Computed values

We ran MACE-MPA-0+D3(BJ) (machine-learned potential) on Cd2SSe in Cm (-1% biaxial strain in the (100) plane) and found that its cell volume per atom is 26.9 Å3/atom. We ran PBE on Al3 Mo1 Ti4 in No. 8 ((100)-plane biaxial strain: -3%) (remark: doubtful: the average over energy may be far from the value at the Fermi level itself, and can even change the other way) and found that its D(E) averaged from about 0.2 eV below to about 0.2 eV above EF is 0.864 states/eV per atom. We ran PBE on Ca2 Fe1 Pd2 Sb4 in No. 139 and found that its E_form is -0.57 eV/atom. We ran PBE+D3(BJ) on Mo1 S4 Sn1 in No. 8 (-4.5% (100) biaxial strain, out-of-plane dimension fixed) and found that its mean distance to the closest neighbouring atom is 2.421 Å, its minimum distance from S to its nearest neighbors is 2.376 Å and its longest S–neighbour distance in the first coordination sphere is 2.572 Å. When zinc-blende gallium arsenide in No. 216 (using the AlAs cell parameters) is calculated with HSE06@PBE, the calculated minimum direct energy gap is 1.188 eV. When unstrained GaAs (F-43m) is measured, the band gap is 1.42 eV (300 K, bulk). When ordered Ga0.4Al0.6P0.8As0.2 in No. 160 is calculated with LDA, the cell volume per atom is 20.6 Å3/atom. We ran PW91 on Co4 Cr1 Ti1 in No. 216 ((001)-plane biaxial strain: -0.75%) and found that its D(E) averaged from about 0.2 eV below to about 0.2 eV above EF is 1.377 states/eV per atom, its spin polarization around the Fermi energy is -18.23 % and its largest local spin magnetic moment μ_spin is 2.761 Bohr magnetons. We ran PBE+D3(BJ) on tin monoxide in No. 36 and found that its average electron effective mass is 0.27 m₀. When fluorite-type Al2Cu in No. 225 ((001)-plane biaxial strain: -3%) is calculated with PET-OMAD-S (machine-learned potential), the softest optical mode frequency at q = 0 (negative if unstable) is 257.6 1/cm. When SrCaSnZrO6 in F-43m is calculated with PBEsol, the cell volume per atom is 13.5 Å3/atom. When lead titanate in No. 140 is calculated with HSE06, the calculated bandgap energy is 2.86 eV. We ran r2SCAN on O4 Ti1 W1 in No. 65 and found that its cell volume per atom is 10.8 Å3/atom.